NiAs-type ScTe in P63/mmc, (11-20) surface, 18.2 Å film
functional: r²SCAN-L
DOS within ~0.2 eV of E_F: 0.796 states/eV per atom

CoSn₄ in No. 125
functional: r²SCAN+SOC
DOS within ~0.2 eV of E_F: 0.401 states/eV per atom

TaIr₅ in No. 65, (100) face, slab thickness = 7.7 Å
functional: HSE06
DOS within ~0.2 eV of E_F: 0.735 states/eV per atom

Nb₅WMo₄ in No. 123
functional: PBEsol
remark: doubtful
DOS within ~0.2 eV of E_F: 0.640 states/eV per atom

Sc₅SeS₅ in No. 2, (010) face, slab thickness = 16.4 Å
functional: WC
DOS within ~0.2 eV of E_F: 0.413 states/eV per atom

Sc₂ZrPd in No. 123, (110) face, slab thickness = 11.6 Å
functional: HISS
DOS within ~0.2 eV of E_F: 0.848 states/eV per atom

TiNbSe in No. 129, two-dimensional (2D) nanosheet, 1L
functional: r²SCAN+rVV10
DOS within ~0.2 eV of E_F: 0.573 states/eV per atom

Hf₃TiBi₂P₂ in No. 156, (11-20) face, slab thickness = 5.6 Å
functional: r²SCAN
remark: doubtful
DOS within ~0.2 eV of E_F: 0.209 states/eV per atom